DFT results

Calculations on cubic CoFe in #221 (cell parameters taken from TiCo) with r2SCAN meta-GGA yield a Hill-averaged Poisson ratio of 0.160, a longitudinal sound velocity vl (polycrystalline) of 5.170 km s⁻¹, a shear sound speed (polycrystalline) of 3.289 km s⁻¹ and an elastic-constant Debye temperature TD of 454.1 K.
Calculations on orthorhombic Zn₂PdRu in #25 with DFT-LDA yield a DOS near EF (about ±0.2 eV) of 0.706 states/eV per atom, an average band velocity magnitude at EF of 3.692 10⁵ m/s, a VRH shear modulus G of 73.75 GPa, a VRH Young's modulus of 197.2 GPa, a Hill-averaged Poisson ratio of 0.337 and a longitudinal sound velocity vl (polycrystalline) of 5.343 km s⁻¹.
Calculations on tetragonal GaIn₃Te₄ in #97 ((001) in-plane biaxial strain of +4.5%) with GGA-PBE yield an out-of-plane strain ε⊥ for the (001) orientation of -1.860 %.
Calculations on tetragonal TiCoF₆ in #123 (P4/mmm ordered phase, 67% dissimilar pairs) with GGA-PBEsol yield a largest local magnetic moment (spin contribution) of 2.554 μB and a relative energy E_rel (reference: Fm-3m ordering) of 22.39 meV atom⁻¹.
Calculations on a 2D slab of ZrHf₂S₄Se₂ (uniaxial strain of +3.2% parallel to the shortest primitive vector) with r2SCAN meta-GGA yield a lateral strain ε_lat (in-plane) of -0.617 %.
Calculations on trigonal hafnium ditelluride in #164 with PBE+D3(BJ) yield an average volume per atom of 28.5 Å^3/atom.
With GGA-PBE, we obtain for orthorhombic lithium tantalate in #63 (remark: without LO-TO splitting) a highest optical phonon frequency at Γ of 860 cm⁻¹.
With HSE06@PBE, we obtain for hexagonal GaBN₂ in #189 a calculated band gap of 3.55 eV.
With vdW-DF-cx, we obtain for orthorhombic SnGe₂SiO₈ in #35 ((001) in-plane biaxial strain of -1%) a directionally averaged hole effective mass (harmonic mean) of 1.396 m_e.
With HSE06 hybrid DFT, we obtain for orthorhombic ZrAlScO₅ in #38 (pressurized to 6 GPa) a calculated lowest direct band-gap energy E_dir of 6.051 eV.
With MACE-MPA-0 (machine-learned potential), we obtain for monoclinic CrWTaAsP₂ in #8 a VRH shear modulus G of 104.3 GPa, a VRH Young's modulus of 263.2 GPa, a Hill-averaged Poisson ratio of 0.262, a longitudinal sound velocity vl (polycrystalline) of 5.586 km s⁻¹, a shear sound speed (polycrystalline) of 3.172 km s⁻¹ and an elastic-constant Debye temperature TD of 427.8 K.
With GGA-PBEsol, we obtain for rock salt indium nitride a density of states at the Fermi level of 0.005 states/eV per atom.